Relaxed structures from a DFT study of Al on Si's site at the C core of the 90° Shockley partial in SiC (F-43m)

They can include metastable forms and reference structures, such as a clean host or a free molecule. Learned potentials proposed many of the starting structures, and made any amorphous part.

The defect in the dipole's cell (AlC288Si287, charge +1), relaxed in r2SCAN:
576
Lattice="15.0888 -15.1411 0.0158 16.9147 15.1411 -0.0209 0 0 12.3218" pbc="T T T"
C 8.445 -7.874 0.013
Si 15.608 -7.253 0.005
C 15.643 -5.363 0.005
C 20.924 -5.387 0.007
Si 22.696 -4.794 0.024
Si 6.6 -4.698 0.01
Si 17.43 -4.735 0.004
C 22.745 -2.913 0.024
C 27.834 -2.904 0.014
C 6.525 -2.804 0.005
C 12.19 -2.821 0.002
C 17.533 -2.847 0.001
Si 2.875 -2.199 0.009
Si 14.031 -2.198 0.003
C 2.623 -0.309 0.026
C 14.286 -0.313 0.005
Si 0.811 0.325 0
Si 6.046 0.368 0.021
C 16.278 2.211 -0.001
C 27.274 2.176 -0.003
Si 18.085 2.841 -0.004
Si 12.826 2.902 0
C 18.156 4.732 0.001
C 23.554 4.692 0.018
C 12.866 4.765 0.006
Si 25.356 5.34 0
Si 14.631 5.379 0.003
Si 19.954 5.35 0.005
C 9.339 7.242 0
C 14.636 7.257 0.007
C 19.968 7.251 0.002
Si 11.102 7.856 0.023
Si 16.402 7.888 0
Si 21.757 7.886 0.005
C 16.363 9.776 -0.004
C 21.731 9.79 -0.005
Si 12.821 10.36 0.01
Si 18.128 10.408 -0.008
C 18.031 12.299 -0.016
Si 14.465 12.912 -0.015
Si 10.923 0.504 0.124
Si 23.566 2.762 0.065
C 11.076 9.721 0.053
Si 24.504 -2.331 0.173
C 25.145 -0.521 0.502
Si 8.799 0.512 1.18
C 26.546 -0.494 1.285
C 13.056 -12.931 1.542
Si 14.817 -12.292 1.547
C 14.74 -10.405 1.547
C 20.032 -10.368 1.531
Si 11.139 -9.789 1.548
Si 16.506 -9.77 1.546
C 11.136 -7.876 1.545
C 16.49 -7.886 1.545
C 21.775 -7.885 1.54
Si 18.259 -7.254 1.545
Si 12.932 -7.249 1.547
C 18.286 -5.376 1.544
C 7.55 -5.296 1.546
C 12.966 -5.348 1.547
Si 20.059 -4.763 1.548
Si 9.366 -4.664 1.509
Si 14.772 -4.729 1.546
C 20.134 -2.889 1.541
C 14.875 -2.836 1.548
C 9.406 -2.731 1.453
Si 11.331 -2.156 1.527
Si 16.694 -2.205 1.54
C 22.138 -0.445 1.486
C 16.932 -0.319 1.526
Si 18.763 0.307 1.499
Si 30.175 0.318 1.508
C 3.262 2.229 1.532
C 13.645 2.222 1.541
C 18.966 2.196 1.528
C 8.448 2.319 1.469
Si 20.808 2.794 1.532
Si 26.277 2.765 1.542
Si 4.981 2.907 1.515
Si 15.428 2.852 1.54
Si 10.202 2.951 1.528
C 15.496 4.738 1.543
C 20.852 4.704 1.542
C 26.263 4.693 1.534
C 10.219 4.795 1.54
Si 6.696 5.403 1.51
Si 11.99 5.384 1.546
Si 17.278 5.367 1.54
C 17.291 7.259 1.541
C 22.669 7.254 1.546
Si 13.748 7.875 1.548
Si 19.073 7.888 1.54
C 13.712 9.753 1.55
C 19.041 9.786 1.535
Si 15.462 10.396 1.536
Si 20.82 10.427 1.534
C 15.369 12.284 1.523
Si 17.109 12.93 1.522
C 16.891 14.822 1.515
Si 23.545 -7.293 1.553
Si 7.545 -7.231 1.557
C 23.537 -5.448 1.564
Si 25.281 -4.832 1.633
C 3.825 -2.814 1.554
Si 21.906 -2.292 1.559
Si 26.943 -2.337 1.568
Si 5.609 -2.151 1.566
C 5.336 -0.261 1.61
C 11.736 -0.296 1.588
Si 3.475 0.346 1.561
Si 13.496 0.336 1.557
C 24.445 2.182 1.63
Si 22.659 5.328 1.562
C 11.988 7.245 1.558
C 25.239 -2.983 1.729
Al 23.951 0.249 1.953
C 9.088 -0.277 2.912
Si 8.594 -2.112 3.027
C 29.277 -0.334 3.006
Si 21.354 0.243 3.021
Si 27.414 0.276 2.976
Si 7.58 2.953 3.018
C 7.58 4.801 3.045
C 15.717 -12.926 3.086
Si 17.464 -12.283 3.09
C 12.054 -10.418 3.086
C 17.396 -10.403 3.086
Si 13.836 -9.78 3.086
Si 19.148 -9.76 3.082
C 8.444 -7.878 3.094
C 13.824 -7.885 3.085
C 19.13 -7.891 3.084
Si 15.607 -7.256 3.085
Si 20.893 -7.277 3.083
Si 10.238 -7.228 3.083
C 15.642 -5.367 3.085
C 20.898 -5.423 3.088
C 10.256 -5.299 3.071
Si 22.663 -4.85 3.099
Si 12.08 -4.704 3.086
Si 17.428 -4.738 3.084
Si 6.652 -4.643 3.092
C 22.658 -3.029 3.102
C 17.528 -2.851 3.081
C 27.844 -2.9 3.103
C 12.16 -2.803 3.095
C 6.646 -2.67 3.091
Si 2.867 -2.201 3.087
Si 14.021 -2.193 3.09
Si 19.32 -2.231 3.079
C 2.629 -0.308 3.086
C 14.287 -0.308 3.108
C 19.542 -0.343 3.056
Si 0.823 0.325 3.068
Si 16.103 0.324 3.083
Si 10.866 0.355 3.097
C 21.68 2.141 3.088
C 11.015 2.24 3.063
C 16.285 2.212 3.077
C 27.248 2.168 3.055
C 5.826 2.347 3.067
Si 18.092 2.838 3.072
Si 29.038 2.824 3.056
Si 12.792 2.86 3.077
C 12.847 4.737 3.084
C 18.161 4.733 3.077
C 23.552 4.688 3.125
Si 25.358 5.335 3.082
Si 9.343 5.402 3.075
Si 14.621 5.365 3.082
Si 19.961 5.353 3.08
C 14.629 7.246 3.085
C 9.338 7.252 3.084
C 19.979 7.262 3.078
Si 11.106 7.849 3.103
Si 16.397 7.882 3.08
Si 21.772 7.902 3.083
C 11.088 9.7 3.13
C 16.36 9.771 3.076
C 21.763 9.829 3.074
Si 12.824 10.358 3.096
Si 18.124 10.405 3.072
C 18.026 12.296 3.063
Si 14.463 12.916 3.055
Si 6.001 0.503 3.199
Si 23.56 2.758 3.17
Si 24.329 -2.342 3.307
C 23.802 -0.557 3.864
Si 8.118 0.517 4.268
C 22.268 -0.517 4.443
C 26.722 -0.385 4.541
C 13.042 -12.937 4.618
Si 14.81 -12.298 4.625
C 14.736 -10.409 4.627
C 20.031 -10.366 4.63
Si 11.151 -9.779 4.627
Si 16.503 -9.773 4.627
C 11.14 -7.871 4.622
C 16.487 -7.889 4.626
C 21.778 -7.883 4.623
Si 18.257 -7.257 4.624
Si 23.546 -7.285 4.641
Si 7.544 -7.233 4.635
Si 12.935 -7.248 4.624
C 12.969 -5.35 4.622
C 18.282 -5.38 4.626
C 23.544 -5.434 4.649
C 7.549 -5.3 4.632
Si 20.054 -4.773 4.626
Si 9.363 -4.667 4.624
Si 14.773 -4.73 4.624
C 20.12 -2.904 4.627
C 3.81 -2.83 4.622
C 14.879 -2.84 4.624
C 9.4 -2.734 4.623
Si 21.887 -2.338 4.625
Si 26.955 -2.278 4.636
Si 5.579 -2.154 4.627
Si 16.694 -2.206 4.622
C 16.931 -0.32 4.62
Si 3.422 0.341 4.64
Si 13.441 0.343 4.646
Si 18.741 0.311 4.602
Si 30.155 0.312 4.569
C 3.257 2.229 4.619
C 13.635 2.223 4.621
C 18.953 2.201 4.614
C 8.438 2.321 4.554
Si 15.426 2.849 4.617
Si 20.788 2.809 4.614
Si 26.339 2.808 4.634
Si 4.979 2.912 4.621
Si 10.196 2.909 4.598
C 15.494 4.736 4.621
C 20.844 4.714 4.623
C 26.283 4.713 4.617
C 10.216 4.769 4.611
Si 22.65 5.339 4.645
Si 6.698 5.402 4.596
Si 11.985 5.374 4.627
Si 17.278 5.364 4.618
C 11.986 7.237 4.639
C 17.29 7.255 4.619
C 22.665 7.26 4.628
Si 13.748 7.869 4.628
Si 19.071 7.883 4.618
C 13.715 9.743 4.628
C 19.038 9.78 4.612
Si 15.462 10.396 4.615
Si 20.815 10.419 4.612
C 15.369 12.287 4.6
Si 17.11 12.93 4.6
C 16.891 14.824 4.58
Si 25.301 -4.833 4.689
C 25.283 -2.99 4.749
Si 11.293 -2.158 4.651
C 5.183 -0.285 4.678
C 11.573 -0.27 4.693
C 24.564 2.145 4.742
Si 24.976 0.254 4.986
C 7.825 -0.286 5.981
Si 8.321 -2.147 6.1
C 19.62 -0.342 6.109
C 29.363 -0.339 6.121
Si 21.496 0.249 6.056
Si 27.567 0.262 6.077
C 21.69 2.151 6.138
C 5.874 2.256 6.146
Si 7.586 2.939 6.106
C 7.579 4.789 6.131
C 18.032 12.299 6.144
Si 14.471 12.907 6.143
C 15.712 -12.926 6.167
Si 17.459 -12.282 6.171
C 12.056 -10.414 6.168
C 17.396 -10.398 6.167
Si 13.837 -9.777 6.169
Si 19.148 -9.742 6.163
C 8.443 -7.881 6.175
C 13.823 -7.882 6.167
C 19.137 -7.871 6.164
Si 15.607 -7.254 6.167
Si 20.906 -7.255 6.164
Si 10.24 -7.241 6.163
C 15.642 -5.364 6.167
C 20.927 -5.384 6.169
C 10.27 -5.327 6.151
Si 22.7 -4.788 6.186
Si 6.6 -4.699 6.171
Si 12.089 -4.717 6.163
Si 17.429 -4.736 6.165
C 22.754 -2.905 6.189
C 27.846 -2.917 6.17
C 6.525 -2.804 6.166
C 12.189 -2.822 6.163
C 17.53 -2.847 6.164
Si 2.876 -2.199 6.169
Si 14.03 -2.199 6.164
Si 19.328 -2.225 6.157
C 2.624 -0.309 6.186
C 14.286 -0.314 6.166
Si 0.812 0.324 6.159
Si 16.092 0.324 6.153
Si 6.046 0.368 6.183
C 16.278 2.211 6.159
C 27.272 2.157 6.16
C 11.066 2.344 6.154
Si 18.085 2.841 6.154
Si 23.543 2.756 6.221
Si 29.045 2.831 6.151
Si 12.826 2.901 6.161
C 18.155 4.732 6.16
C 23.549 4.683 6.186
C 12.866 4.765 6.167
Si 19.954 5.35 6.162
Si 25.351 5.33 6.161
Si 9.345 5.389 6.15
Si 14.631 5.379 6.164
C 9.341 7.24 6.161
C 14.636 7.256 6.167
C 19.968 7.251 6.161
Si 11.105 7.851 6.184
Si 16.401 7.887 6.16
Si 21.756 7.886 6.165
C 11.083 9.71 6.213
C 16.363 9.775 6.156
C 21.731 9.79 6.156
Si 12.827 10.355 6.169
Si 18.128 10.407 6.153
Si 24.524 -2.318 6.33
Si 10.924 0.504 6.284
C 25.077 -0.496 6.789
Si 8.799 0.512 7.343
C 26.603 -0.492 7.48
C 9.406 -2.732 7.614
C 8.448 2.319 7.63
C 13.057 -12.934 7.702
Si 14.816 -12.293 7.708
C 14.74 -10.405 7.707
C 20.032 -10.368 7.692
Si 11.132 -9.803 7.709
Si 16.506 -9.769 7.707
C 11.13 -7.885 7.706
C 16.491 -7.884 7.706
C 21.777 -7.883 7.701
Si 12.929 -7.253 7.708
Si 18.261 -7.25 7.705
Si 23.547 -7.293 7.713
Si 7.544 -7.233 7.717
C 12.964 -5.351 7.708
C 18.291 -5.37 7.705
C 23.543 -5.447 7.723
C 7.549 -5.297 7.707
Si 20.066 -4.755 7.708
Si 9.365 -4.665 7.67
Si 14.77 -4.73 7.708
C 20.146 -2.872 7.703
C 3.824 -2.814 7.715
C 14.874 -2.837 7.71
Si 21.923 -2.275 7.716
Si 26.967 -2.33 7.719
Si 5.608 -2.151 7.728
Si 11.33 -2.157 7.688
Si 16.692 -2.205 7.702
C 22.169 -0.385 7.654
C 11.735 -0.296 7.748
C 16.929 -0.319 7.689
Si 3.474 0.346 7.722
Si 13.496 0.336 7.718
Si 18.756 0.309 7.662
Si 30.179 0.314 7.666
C 3.262 2.229 7.693
C 13.645 2.223 7.702
C 18.96 2.198 7.69
Si 26.269 2.729 7.706
Si 20.797 2.801 7.693
Si 4.981 2.908 7.676
Si 15.429 2.852 7.701
Si 10.202 2.95 7.689
C 15.495 4.738 7.704
C 20.848 4.708 7.702
C 26.245 4.668 7.695
C 10.22 4.794 7.701
Si 22.655 5.329 7.724
Si 6.697 5.404 7.671
Si 11.991 5.383 7.708
Si 17.278 5.367 7.701
C 11.989 7.243 7.72
C 17.291 7.259 7.702
C 22.667 7.253 7.707
Si 13.748 7.874 7.71
Si 19.072 7.888 7.7
C 13.714 9.75 7.712
C 19.041 9.786 7.696
Si 15.463 10.395 7.698
Si 20.82 10.428 7.695
C 15.372 12.281 7.684
Si 17.111 12.929 7.683
C 16.895 14.822 7.674
Si 25.291 -4.837 7.788
C 5.335 -0.261 7.772
C 24.384 2.109 7.813
C 25.264 -2.994 7.878
Si 23.916 0.233 8.03
C 9.089 -0.277 9.072
Si 27.417 0.271 9.106
C 15.717 -12.926 9.247
C 12.054 -10.418 9.246
C 17.396 -10.402 9.247
Si 13.836 -9.779 9.246
Si 19.149 -9.758 9.242
C 13.824 -7.885 9.246
C 19.132 -7.889 9.244
Si 15.608 -7.255 9.246
Si 20.895 -7.274 9.243
Si 10.236 -7.231 9.243
C 15.644 -5.365 9.245
C 20.903 -5.418 9.247
C 10.255 -5.301 9.232
Si 12.079 -4.705 9.247
Si 17.431 -4.736 9.245
C 17.531 -2.848 9.242
Si 2.866 -2.201 9.249
Si 19.324 -2.225 9.24
Si 8.594 -2.112 9.188
C 2.627 -0.308 9.248
C 19.544 -0.337 9.219
C 29.29 -0.334 9.166
Si 0.821 0.325 9.23
Si 16.101 0.325 9.245
Si 21.341 0.265 9.185
C 11.015 2.24 9.224
C 16.284 2.212 9.24
C 27.251 2.169 9.216
C 5.826 2.348 9.228
Si 18.09 2.84 9.235
Si 29.037 2.824 9.215
Si 12.793 2.86 9.239
Si 7.58 2.953 9.179
C 12.847 4.737 9.246
C 18.16 4.734 9.239
C 7.581 4.801 9.206
Si 25.353 5.33 9.242
Si 9.344 5.402 9.236
Si 14.621 5.365 9.244
Si 19.959 5.354 9.243
C 14.629 7.247 9.248
C 9.339 7.252 9.245
C 19.978 7.263 9.24
Si 16.397 7.883 9.243
Si 21.771 7.904 9.243
C 16.359 9.771 9.239
C 21.762 9.83 9.235
Si 18.124 10.405 9.234
C 18.026 12.296 9.225
Si 14.467 12.918 9.216
Si 17.464 -12.283 9.251
C 8.442 -7.881 9.254
Si 22.669 -4.847 9.254
Si 6.651 -4.643 9.253
C 22.675 -3.022 9.252
C 27.85 -2.903 9.265
C 12.159 -2.803 9.256
C 6.646 -2.67 9.251
Si 14.02 -2.193 9.251
C 14.285 -0.308 9.269
Si 10.865 0.355 9.258
C 21.661 2.155 9.257
Si 23.534 2.762 9.339
C 23.547 4.686 9.284
Si 11.108 7.849 9.265
C 11.091 9.701 9.293
Si 12.827 10.36 9.257
Si 24.354 -2.347 9.426
Si 6.002 0.503 9.361
C 23.843 -0.514 9.886
Si 8.117 0.517 10.427
C 22.307 -0.507 10.569
C 26.751 -0.37 10.685
Si 30.152 0.314 10.728
C 8.438 2.321 10.715
C 16.889 14.825 10.745
C 13.042 -12.935 10.779
Si 14.811 -12.297 10.785
C 14.737 -10.408 10.787
C 20.031 -10.365 10.791
Si 11.153 -9.776 10.787
Si 16.504 -9.772 10.787
C 11.141 -7.869 10.782
C 16.489 -7.887 10.787
C 21.778 -7.881 10.784
Si 18.258 -7.255 10.784
Si 23.547 -7.284 10.8
Si 7.543 -7.232 10.795
Si 12.936 -7.246 10.785
C 18.285 -5.377 10.786
C 23.544 -5.431 10.807
C 7.549 -5.299 10.792
C 12.97 -5.349 10.783
Si 20.059 -4.769 10.785
Si 25.298 -4.826 10.847
Si 9.363 -4.666 10.784
Si 14.774 -4.729 10.785
C 20.132 -2.896 10.783
C 3.809 -2.83 10.783
C 14.88 -2.839 10.785
C 9.4 -2.734 10.783
Si 21.903 -2.333 10.773
Si 26.957 -2.266 10.789
Si 5.579 -2.153 10.788
Si 11.293 -2.157 10.812
Si 16.695 -2.205 10.783
C 5.181 -0.285 10.839
C 16.93 -0.319 10.781
Si 3.421 0.341 10.802
Si 13.44 0.344 10.808
Si 18.74 0.313 10.765
C 3.257 2.23 10.78
C 13.635 2.223 10.783
C 18.951 2.203 10.779
Si 15.426 2.849 10.779
Si 20.784 2.812 10.786
Si 26.346 2.819 10.786
Si 4.979 2.912 10.782
Si 10.196 2.909 10.76
C 15.494 4.736 10.783
C 20.843 4.716 10.788
C 26.284 4.72 10.777
C 10.216 4.769 10.772
Si 22.65 5.343 10.806
Si 6.699 5.403 10.757
Si 11.985 5.375 10.789
Si 17.278 5.364 10.781
C 11.986 7.239 10.802
C 17.29 7.256 10.781
C 22.664 7.262 10.788
Si 13.747 7.87 10.791
Si 19.071 7.884 10.781
C 13.713 9.746 10.793
C 19.038 9.78 10.774
Si 15.461 10.398 10.779
Si 20.815 10.419 10.774
C 15.366 12.289 10.766
Si 17.109 12.931 10.763
C 25.275 -2.972 10.9
C 11.572 -0.27 10.854
C 24.566 2.153 10.885
Si 25.003 0.28 11.069
C 7.825 -0.286 12.141
Si 21.524 0.242 12.222
Si 27.564 0.293 12.223
C 15.712 -12.926 12.328
Si 17.459 -12.282 12.331
C 12.059 -10.407 12.329
C 17.396 -10.398 12.328
Si 13.84 -9.774 12.329
Si 19.147 -9.742 12.324
C 13.825 -7.879 12.327
C 19.136 -7.872 12.325
Si 20.905 -7.257 12.324
Si 10.243 -7.237 12.324
C 10.271 -5.324 12.312
Si 12.09 -4.715 12.323
Si 19.333 -2.225 12.316
Si 8.321 -2.146 12.26
C 19.627 -0.342 12.262
C 29.353 -0.334 12.289
Si 16.092 0.324 12.315
C 21.706 2.147 12.302
C 5.874 2.257 12.306
C 11.066 2.345 12.316
Si 29.05 2.84 12.309
Si 7.586 2.94 12.267
C 7.579 4.79 12.291
Si 9.345 5.391 12.311
